* ordered In0.75Ga0.25Se0.75S0.25 (space group P3m1): PBE+D3(BJ) elastic constant C13 12.30 GPa, elastic constant C33 39.49 GPa, elastic constant C44 9.24 GPa
* D022 TaAl3 (space group I4/mmm): PBE elastic constant C13 56.10 GPa, elastic constant C33 276.0 GPa, elastic constant C44 103.5 GPa, VRH Poisson's ratio 0.189, polycrystalline longitudinal sound velocity 6.298 km/s, speed of sound (shear waves, polycrystal) 3.901 km/s